Computed values

When NbNi [P4/mmm] (on the lattice of VNi) is calculated with r²SCAN (remark: without LO-TO splitting), the highest zone-center phonon frequency is 344 cm-1.

When InSb3N2As2 [P3m1] is calculated with r2SCAN+SOC (remark: doubtful: the gap is so narrow that the bands may be inverted), the mean electron effective mass is 0.59 m_e.

We ran r2SCAN+D3(BJ) on Zr3S3Se2Te [P3m1] (-0.8% (0001) biaxial strain) and found that its volume is 25 Å³/atom.

When Li2AuInCl6 [R3] is calculated with GGA-PBEsol, the formation energy is -1.2 eV/atom.

When Cu2ZnI4 [I-42m] is calculated with rMS-RPBEl, the hole mass (harmonic mean over directions) is 0.678 m_e.

When Ca3SrTaNbO9 [P3m1] is calculated with r2SCAN+D3(BJ), the mean electron effective mass is 0.70 m_e.

When SrCaLa2Pt8 [C2/m] is calculated with SG4, the formation energy is -0.7 eV/atom.

When Rb4AlGa3Si2Ge2 [Imm2] (+2.4% [001] uniaxial strain) is calculated with r2SCAN-L, the calculated band gap is 0.2 eV.

We ran LDA on AgCd2AlSe4 [I-42m] and found that its formation energy is -0.6 eV/atom.

We ran r²SCAN on TiAg [Pmma] (remark: without LO-TO splitting) and found that its highest zone-center phonon frequency is 220 cm-1.

We ran EV93 on Ag2SI4 [I4/m] and found that its mean electronic relative permittivity is 6.682 and its long-wavelength refractive index (mean over directions) is 2.585.

When TaNbWMo [F-43m] is calculated with r²SCAN, the density of states within about 0.2 eV of the Fermi level is 0.644 states/eV per atom, the mean Fermi velocity is 7.339 10⁵ m/s, the shear modulus (Hill average) is 72.29 GPa, the Young's modulus (Hill average) is 197.2 GPa, the elastic constant C11 is 388.4 GPa and the elastic constant C12 is 168.9 GPa. When TaNbWMo (Im-3m) is measured, the Young's modulus is 220 GPa.